Formula & Space group & System & Functional & Remark & Result \\
\hline
ordered inverse spinel SnZn2O4 & No. 91 & point defect Sr_Sn & r2SCAN meta-GGA & this charge state isn't settled & dNN(Sr–O) at q = +1 2.25 Å; strontium displacement from the lattice site in the +1 charge state 0.71 Å \\
the reaction CH2C(C)OH* → CHC(C)OH* + H* on Ir(211) & - & - & r²SCAN+rVV10//rev-vdW-DF2 & the same calculation in rev-vdW-DF2 missed its lab check & energy barrier for the surface reaction from the adsorbed initial state 0.04 eV \\
free pair of neutral vanadium and thallium atoms & - & pair potential normalized to the Coulomb repulsion of the bare nuclei, lowest electronic state obtained & scalar-relativistic r²SCAN & not checked against measurements; r2SCAN's free V atom has a configuration that isn't the lowest in CCSD(T); lacks spin-orbit coupling, which matters here & Coulomb screening factor for atoms 1 Å apart 0.00674; Coulomb screening factor for atoms 1.1 Å apart 0.00489; Coulomb screening factor for atoms 1.2 Å apart 0.00358; Coulomb screening factor for atoms 1.3 Å apart 0.00261; Coulomb screening factor for atoms 1.4 Å apart 0.00188; Coulomb screening factor for atoms 1.5 Å apart 0.00135 \\
parallel-plate capacitor of wurtzite-type Al0.67Sc0.33N(0001) with both Al(111) plates grounded & - & 8 cation planes thick, ordered alloy with zigzag chains of the rarer cation, fcc Al strained to fit the film, abrupt single-domain model, with 2/3 N added for each outermost cation at its top interface, at the bottom electrode & RPBE on r²SCAN+rVV10 geometries & the same calculation in r2SCAN+rVV10 missed its lab check; an electrode reconstructed; includes any change in the interface's bonding & change in electron barrier height on polarisation reversal (pointing away from the electrode minus towards it) -0.08 eV \\
tetragonal rutile SnO2 & - & point defect N_O, charge 0, spin 1/2, about C2v symmetry, nucleus: N with 3 Sn at 2.10 to 2.11 Å, part of the defect and with the most spin & r²SCAN on HSE06 geometries & in a test radical the isotropic part was over 25% off the all-electron value & ¹⁴N Fermi contact hyperfine constant 59.0 MHz; axial part b of the ¹⁴N hyperfine interaction (A∥ = a_iso + 2b) 41.4 MHz \\
Ti5 adsorbed on single-layer 1T-HfS2 & - & no reaction with the surface & GGA-PBEsol & the same calculation in r2SCAN+rVV10 missed its lab check & energy of the heaped or upright form less the flat-lying form 0.54 eV \\
hydroxylated monoclinic ZrO2(-111), with 4.5 bridging OH per nm² & - & reaction O-[C3H9Si]* + Ru(EtCp)2 → O-Ru(EtCp)* + [C3H9Si]EtCp (Ru(EtCp)2 = bis(ethylcyclopentadienyl)ruthenium) at a full inhibitor layer of (dimethylamino)trimethylsilane (bound by SiMe3(NMe2) + H* → SiC3H9* + C2H7N; 3.0 per nm²), 1.33 nm² cell, gas at 10 Pa & transition-state theory on HSE06-D3(BJ)//r²SCAN+rVV10 & not checked against measurements; from a constrained structure, not a true saddle; the final products' energy is unknown; with estimated vibrations & log₁₀ of the net reaction rate per surface site (s⁻¹) at 150 °C, side reactions ignored -72.5; log₁₀ of the net reaction rate per surface site (s⁻¹) at 250 °C, side reactions ignored -59.0; log₁₀ of the net reaction rate per surface site (s⁻¹) at 350 °C, side reactions ignored -49.8 \\
Si3H8* → SiH3SiH2SiH2* + H* on O-precovered, Si-terminated tetragonal MoSi2(112) (12.1 O/nm²) & - & slab area 1.24 × 10⁻¹⁴ cm² per cell & RPBE//rev-vdW-DF2 & the surface itself rearranges; the layer has a lower arrangement that the search missed; may include a further rebuilding of the surface; the saddle is mainly another motion than the bond's breaking; the reactant is unbound in this method, so this means little & energy barrier for the surface reaction from the adsorbed initial state 0.91 eV \\
gas-phase oxidative addition Ru(PhEt) + HI → RuH(PhEt)I & - & PhEt: ethylbenzene & r²SCAN-D4//ωB97X-D3(BJ) (ωB97X-V for some structures) & the same calculation in ωB97M-V missed its lab check on activation energies & transition-state enthalpy relative to the separated reactants at 298 K for the triplet pathway -78.5 kJ/mol \\
amorphous SiO2 with 4.1 OH per nm² & - & reaction Ru(tmm)(CO)3 → Ru(tmm)(CO)2* + CO (Ru(tmm)(CO)3 = tricarbonyl(trimethylenemethane)ruthenium), 1.45 nm² cell, gas at 10 Pa & transition-state theory on r²SCAN+rVV10 & this method missed its lab check on sticking probabilities; one patch of a glass that a learned potential made; the adsorbed and transition states count from slightly different forms of the surface; the saddle may be that of another motion; the slab has a lower form; with estimated vibrations & log₁₀ of the net reaction rate per surface site (s⁻¹) at 150 °C, side reactions ignored -14.3; log₁₀ of the net reaction rate per surface site (s⁻¹) at 250 °C, side reactions ignored -11.9; log₁₀ of the net reaction rate per surface site (s⁻¹) at 350 °C, side reactions ignored -10.3; log₁₀ of the net reaction rate per surface site (s⁻¹) at 450 °C, side reactions ignored -9.1 \\
a-Si3N4 surface model with 4.3 NH2 sites and 4.3 NH sites per nm² & - & etch step (*N)SiF3 + H2O(g) → *NH + SiF3(OH)(g) (H2O breaking the last Si-N back bond; once the site has reacted with 2 HF; the site also has a dative bond to *NH2), silicon atom with starting bonds of 1.61, 1.61 and 1.63 Å to fluorine and 1.73 and 2.15 Å to nitrogen, losing the 1.73 Å bond, 1.16 nm² simulation cell & rev-vdW-DF2//r²SCAN+rVV10 & not checked against measurements; one patch of a glass that a learned potential made; one site of one small amorphous model; the surface is metastable, as it has a lower form & pre-reaction adsorption energy (negative = favorable) -0.41 eV \\
gas-phase dissociative ionization e⁻ + Si(NMe2)(OEt) → Si(NMe2) + OEt⁺ (rearranged) + 2 e⁻ & - & - & ωB97M-V//ωB97X-D3(BJ) & not checked against measurements & thermochemical threshold at 0 K 10.87 eV \\